- L10 NiFe (P4/mmm), (110) surface, 14.0 Å film: DFT (PBEsol) mean nearest-neighbor separation 2.450 angstrom, separation of the film's two opposite outermost atomic planes 12.22 angstrom, smallest interatomic separation 2.423 angstrom
- Fe₃PtPd₂ (P4/mmm, tetragonal), (110) surface, 7.7 Å slab: DFT (PBEsol) near-Fermi-level density of states (DOS, window half-width ≈ 0.2 eV) 1.010 states/eV per atom, degree of spin polarisation around E_F -65.42 %, highest spin moment of any atom 3.278 μ_B
- lithium iodide (LiI) (P6₃mc, hexagonal), Se-for-I substitution (Se_I), 1 in every 18 substituted: DFT (PBEsol) cell spin magnetic moment 1 μ_B, highest spin moment of any atom 0.308 μ_B
- TiIrO4 (Cmmm), (100) surface, 6.4 Å film: CHGNet 0.3.0 (machine-learned potential) surface energy per unit area 0.7 J/m^2
- VSn₄S₁₀ (C2/m, monoclinic), 2D sheet, 1L: PBE+D3(BJ) cleaving energy 0.3 J/m^2
- Nb2GaC (P63/mmc), (10-10) surface, 5.4 Å film: MACE-MPA-0 (machine-learned potential) surface energy per unit area 2.3 J/m^2
- Ca₃MnO₄ (C2/m, monoclinic), (010) surface, 5.0 Å slab: rigid-ion Morse (force field) surface energy per unit area 1.5 J/m^2
- Ca₃ZnF₈ (Pm3̄m, cubic): SevenNet-0 (machine-learned potential) volume per atom 13 Å^3/atom
- GaAlN2 (P3m1), neutral Ga vacancy (site 2 of 2), 32-atom cell: DFT (PBE) (remark: doubtful: the moment doesn't fit the electron count, so bands are partly filled on this k-mesh) calculated maximum bandgap in the neighbourhood of the Fermi energy 1.567 eV, calculated energy gap between occupied and unoccupied states 0.000 eV
- MoIr (R3̄m, rhombohedral), (101̄0) surface, 6.3 Å slab: revPBE near-Fermi-level density of states (DOS, window half-width ≈ 0.2 eV) 1.053 states/eV per atom
- Ge3N4, (0001) film, about 8 Å thick, with As for the outermost N: PBE0@PBE conduction band minimum below the vacuum level 4.0 eV
- gamma-indium monoselenide (R3m, rhombohedral), Ge-for-In substitution (Ge_In) (site 1 of 2), 1 in every 14 substituted: HSE06 hybrid DFT calculated maximum bandgap in the neighbourhood of the Fermi energy 0.251 eV, calculated energy gap between occupied and unoccupied states 0.000 eV, cell spin magnetic moment 1 μ_B, highest spin moment of any atom 0.128 μ_B; vs measured: undoped InSe (γ, R3m): band gap 1.25 eV (single crystal, 298 K, PL peak energy, exfoliated multilayer flake about 20 nm thick, photoluminescence)
- MoSiC₂ (P6₃mc, hexagonal): PET-OMAD-S (machine-learned potential) formation energy per atom 0.3 eV per atom
- Ca₈Bi₄SO (Cmmm, orthorhombic): PBEsol+D3(BJ) longitudinal sound speed in the polycrystalline material 4.209 km/s, speed of sound (shear waves, polycrystal) 2.466 km/s, Θ_D (elastic) 271.5 K
- wurtzite cadmium selenide (P6₃mc, hexagonal), (101̄0) surface, 15.2 Å slab: DFT (PBEsol) (remark: doubtful: it includes the strain energy of another functional's geometry) surface energy per unit area 0.3 J/m^2
- HfZrNbN₃ (I4mm, tetragonal), (110) surface, 6.7 Å slab: r2SCAN meta-GGA calculated energy band gap 0.0 eV
- NiCuAl₃ (P3m1, trigonal), (112̄0) surface, 4.1 Å slab: DFT-LDA work function Φ 4.8 eV
- Ag₂Cr₃Se₄S₂Te (P3, trigonal): r2SCAN meta-GGA (remark: doubtful: it includes the strain energy of another functional's geometry) formation energy per atom -0.3 eV per atom
- HfGe₂SiO₈ (P2, monoclinic), neutral Ge-site vacancy (V_Ge) (site 1 of 2), 24-atom host supercell, chemical potentials taken from the elemental phases: r2SCAN+rVV10 (remark: doubtful: it includes the strain energy of another functional's geometry) defect formation energy 11.2 eV
- AlIn2Ga3Sb6 (P31m): MACE-MPA-0 (machine-learned potential) formation energy per atom -0.1 eV per atom
- Al₂NP (R3m, rhombohedral): MACE-MPA-0 (machine-learned potential) (remark: without LO-TO splitting) ω_max(Γ) 638 cm⁻¹
- ordered ZnS₀.₅Se₀.₅ (I4̄2m, tetragonal), P-for-S substitution (P_S) (site 2 of 2), 12.5% P substitution: DFT (PBE) (remark: doubtful) cell spin magnetic moment 0.331 μ_B, highest spin moment of any atom 0.070 μ_B
- KFeCl₃ (Pnma, orthorhombic), (001) surface, 21.3 Å slab: DFT (PBEsol) work function Φ 4.1 eV
- Pd2As3P (P1): DFT-LDA bulk modulus K 104 GPa
- CoNi₂Al₃ (P2₁/m, monoclinic), (010) surface, 8.0 Å slab: DFT (PBEsol) surface energy per unit area 1.9 J/m^2
- ZrVZn (Imma, orthorhombic): PET-OMat-S (machine-learned potential) volume per atom 17 Å^3/atom
- B2 TiCo (Pm3̄m, cubic), (110) surface, 8.4 Å slab: r2SCAN meta-GGA (remark: doubtful) work function Φ 4.1 eV
- chalcopyrite GaP₀.₅As₀.₅, (110) surface, 9.8 Å slab: PBE+D3 calculated energy band gap 0.8 eV; vs measured: bulk GaP0.5As0.5 (alloy, F-43m): band gap 2.05 eV
- WSiC₂ (P3m1, trigonal), neutral W-site vacancy (V_W) (site 2 of 2), calculated in a cell of 32 atoms: DFT (PBEsol) average outward relaxation of the first-neighbor shell around the defect 0.098 angstrom, maximum host-atom displacement Δr_max 0.161 angstrom
- ordered PbTe₀.₅Se₀.₅ (Pmc2₁, orthorhombic): PET-OMat-S (machine-learned potential) volume per atom 34 Å^3/atom
- Ga₄SbAs₂P (P4̄2m, tetragonal): GW (G0W0@PBE) calculated energy band gap 0.8 eV
- breithauptite (nickel antimonide), (101̄0) surface, 10.2 Å slab: DFT-LDA near-Fermi-level density of states (DOS, window half-width ≈ 0.2 eV) 0.629 states/eV per atom